Simulation summary

When the reaction Al(CH3)(Cp)* → Al(Cp)* + CH3* on Al-terminated RuAl(100) is calculated with RPBE//rev-vdW-DF2 (remark: the saddle has no imaginary mode on a rigid slab), the forward activation barrier from the adsorbed reactant is 0.29 eV.

We ran RPBE on r2SCAN+rVV10 geometries on Mg/h-BN free-standing monolayer with a pentagon-heptagon grain boundary, tilt angle 21.8°, homoelemental B-B bonds (one Mg atom) (remark: not checked against measurements) and found that its E_a for penetration of the sheet from above, from the landing site is 4.74 eV and its E_b(bottom→top) through the sheet, referenced to the landing site is 4.67 eV.

When an Au(100) substrate with a pseudomorphic Mo coating is calculated with r2SCAN+rVV10, the biaxial coherency strain relative to the film's own unstrained body-centered cubic (100) plane (positive in tension) is -7.8 % and the equi-biaxial in-plane strain referenced to volume-matched fcc (100) (positive = tensile) is 3.5 %.

We ran DFT (PBEsol) on the band of the antisymmetric N-C stretch of CH3 bonded to N (mixed with the rock of CH3 bonded to N; the higher in wavenumber of 2 such; one mode per cell) at the reacting site after the step O-H* + HfCp(NMe2)3 → O-Hf(C5H5)(NMe2)2* + HNMe2 on α-cristobalite SiO2(101) surface with 4.9 single silanol groups per nm² (A_cell = 1.6 nm²) (remark: not checked against measurements; the product may have lower forms) and found that its surface-normal component of the infrared intensity per cell is 10 km/mol.

We ran hybrid DFT (HSE06) on Al at an interstitial site (Al_i) in cubic strontium titanate and found that its shortest Al–O bond length, q = +3 is 1.77 Å.

When the dissociation of adsorbed SiIN(CH3)2 into adsorbed N(CH3)2 and SiI on the Si-terminated NbSi2(10-12) surface is calculated with RPBE//rev-vdW-DF2 (remark: not checked against measurements; a pose with a barely broken bond is lower), the reaction energy at infinite separation of the adsorbed species is -0.43 eV.

When non-polar orthorhombic (Pbcn) HfO2 with Nd on 6.25% of the cation sites and compensating vacancies on 1.56% of the O sites (stress-free, one quasi-random Hf30Nd2O63 cell) is calculated with DFT (r2SCAN) (remark: not checked against measurements), the E − E_Pca2_1 is 41.9 meV per formula unit.

When In_5/ML-MoS2 (ML = monolayer) (lowest-energy 2D structure, lying flat) is calculated with r2SCAN+rVV10 (remark: the program warned about an electronic state), the d_min(In-In) in the cluster is 2.96 Å, the shortest interatomic distance to S in the surface is 2.79 Å, the q_B(cluster) is 1.14 e, the Hirshfeld-partitioned net spin moment on the supported cluster is 0.3 μB and the E_adh, frozen free-cluster reference (positive = bound) is 2.47 eV.

When W at an interstitial site (W_i) in tetragonal perovskite lead titanate is calculated with DFT (r2SCAN) (remark: the spin is unsure; a lower state may be missing; the guest may have taken a host atom's site; this charge state isn't settled), the local magnetic moment on the W atom in charge state +5, within its PAW sphere is 0.26 μB and the local magnetic moment on the W atom in charge state +3, within its PAW sphere is -0.08 μB.

When the reaction Si-O + HF → Si-F + H-O of one molecule with one Si-O bond in borophosphosilicate glass (Si28B6P4O75, B:P:Si = 3:2:14) (single 1.63 Å bond picked for low TS energy, attacked Si 4-fold coordinated by O, leaving O 2-fold coordinated by Si, bond angle at that O 126°) is calculated with r2SCAN+rVV10 (remark: this method missed its lab check on reaction energies; the glass is a bond-switching model), the E(product) − E(empty glass) − E(free molecule) is -0.36 eV.

When the Ti5Si3(0001) slab with one B atom substituted at the Ti site 1.1 Å below its Si/Ti-terminated surface (B does not stay on-site when relaxed) is calculated with RPBE on rescaled rev-vdW-DF2 geometries (remark: the same calculation in rev-vdW-DF2 missed its lab check on pure metals), the E_subst for B replacing Ti, with μ(B) = E(BH3, gas) − (3/2)E(H2, gas) and μ(Ti) = E(solid Ti) per atom is 2.20 eV and the segregation energy ΔE_seg referenced to a like site 3.8 Å beneath the surface (negative values favour this site) is 0.04 eV.

We ran rev-vdW-DF2 on r2SCAN+rVV10 geometries on the reaction Si-O + HCl → Si-Cl + H-O of one molecule with one Si-O bond in amorphous SiO2 containing one OH for every six silicon atoms (simulated as Si36O75H6) (single 1.64 Å bond picked for low TS energy, attacked Si 4-fold coordinated by O, leaving O 2-fold coordinated by Si, bond angle at that O 125°) (remark: the same calculation in r2SCAN+rVV10 missed its lab check on reaction energies; the glass is a bond-switching model) and found that its E(product) − E(empty glass) − E(free molecule) is 0.21 eV.

When the formation of SiFN(CH3)2* and an adsorbed fluorine atom from SiF2N(CH3)2* on silicon-terminated C49-type TiSi2(021) (Miller indices for a < c < b) is calculated with optB88-vdW//rev-vdW-DF2 (remark: not checked against measurements), the reaction energy at infinite separation of the adsorbed species is 0.15 eV.

We ran DFT (r2SCAN) on hydrogen interstitial defect in a-In-Zn-O, In/Zn = 2/1 (structure 2, 168 atoms per cell) (remark: a learned potential made the glass; not checked against measurements; the RPA puts such levels lower in energy) and found that its depth of the (+1/-1) level below the conduction band edge with each charge state at its most stable site and only the hydride counted at -1 is -1.41 eV.

When a near-interfacial V_O center in the SiO2 (amorphous)/β-Ga2O3(-201) stack (1.0 Å into the β-Ga2O3 from interface 1, total charge 0, reaction: the O vacancy + H2 → 2 H on its cations) is calculated with DFT (r2SCAN) (remark: one path at one site in one model; more than one step, with one saddle converged; a lower spin state wasn't relaxed; only H's modes are counted, with one too many at the saddle; not checked against measurements), the ΔZPE of the forward barrier for H is -0.003 eV, the zero-point energy contribution to the forward reaction barrier for deuterium is -0.002 eV, the ΔZPE of the reverse barrier with hydrogen is -0.058 eV, the ΔZPE of the reverse barrier with deuterium is -0.041 eV, the ZPE correction to the reaction energy (H) is 0.055 eV and the ΔZPE of reaction for D is 0.039 eV.

When the aqueous cleavage of the Sn-O bond of Sn(OH)3-OZn(OH)(H2O)2 (a cluster model of an oxide of In, Ga, Zn or Sn, such as IGZO or ITO) by H3PO4 (extra explicit waters: 3, etchant: 1 M, path: new group binds to the metal first) is calculated with B3LYP-D4/C-PCM (remark: this method missed its lab check; the metal has fewer neighbors than in many solids, so may react far more easily than its film; the metal may hold too few waters; ωB97M-V's barriers on metals are below measured ones; forms with a further bridge, which can be much lower, were left out), the free energy rise between the two structures that determine the ωB97M-V barrier (25 °C) is 42.3 kJ mol⁻¹.